With G0W0 with spin-orbit coupling, we obtain for SrPb₂(BO₃)₂ (P-3) a theoretical energy band gap of 5.30 eV.
Calculations on In3AsTe6 (P-1) with r2SCAN+rVV10 yield a total magnetic moment per atom of 0.00 μB per atom.
With HSE06, we obtain for AsIO5 (Cc) a total magnetic moment per atom of 0.00 μB per atom.
With r2SCAN, with independent particles, we obtain for La₂FeRhSi₂ (P-4m2) an extinction coefficient k of the film at 365 nm of 2.11 and a thin-film refractive index (n) at λ = 365 nm of 2.36.